{"compound": "LaPbTe₂", "space_group": "P4/mmm", "method": "PET-OMAD-S (machine-learned potential)", "energy of mixing from LaTe and PbTe in the Fm-3m structure [meV/atom]": 27.61}
{"compound": "La₃PbTe₄", "space_group": "Pm3̄m", "method": "rev-vdW-DF2", "remark": "doubtful", "energy of mixing from LaTe and PbTe in the Fm-3m structure [meV/atom]": 34.28}